Calculated properties

HSE run on BiLiSr [Pnma, No. 62] finished: electronic contribution to the dielectric constant = 10.1, refr. index = 3.17, birefringence = 0.075, normal-incidence reflectance below the band gap = 0.271, α_el = 15.4 Å³ per formula unit